YCuZn (P31m), Cd substituting for Zn, 1 in 9
functional: SOGGA
density of states within about 0.4 eV of the Fermi level: 0.706 states/eV per atom